crystal; case; method; mean length of the stretching bonds [Å]; Cartesian force constant between the bond's two atoms (along the bond) [eV/Å²]
α-cristobalite SiO2(101) with 4.9 single silanols per nm²; "band of the Si-O stretch of OH bonded to Si (the lower in wavenumber of 2 such; one mode per cell) at the reacting site before the step O-Hf(C5H5)(NMe2)2* → O-HfH(C5H5)(NMe2)* + MeN=CH2 (earlier: HfCp(NMe2)3 binds at O-H and loses NMe2 as HNMe2), 1.6 nm² cell"; r²SCAN+rVV10; 1.634; 25.1